Simulation summary

Formula & Space group & Case & Method & Nuclear quadrupole coupling constant (NQCC) of gallium-69 [MHz] & Spin density integrated over the atom's Voronoi cell [electrons] \\
\hline
wurtzite GaN & P63mc & interstitial Co, charge +2, spin 3/2, about C3v symmetry, nucleus: Ga with 4 N at 1.93 to 2.00 Å, 4.04 Å from the atom with the most spin, mean of 3 alike & PBEsol on HSE06 geometries & 15.0 & 0.007 \\